| Crystal | Space group | Functional | Result |
|---|---|---|---|
| La2CoGaSn | P4/mmm | r2SCAN | V_zz(La) 17.1 ×10²¹ V/m²; La quadrupolar asymmetry parameter η_Q 0.41; size of the La NMR quadrupolar coupling C_Q 85.4 MHz; highest-frequency La NQR line 18.0 MHz; V_zz(Co) -16.7 ×10²¹ V/m²; Co quadrupolar asymmetry parameter η_Q 0.00 |
| C16H14N2O10 | P-1 | r2SCAN+rVV10 | ⟨V_Bader⟩(C) 9.0 Å³; ⟨V_Bader⟩(H) 3.4 Å³; ⟨V_Bader⟩(O) 16.4 Å³; ⟨V_Bader⟩(N) 14.9 Å³ |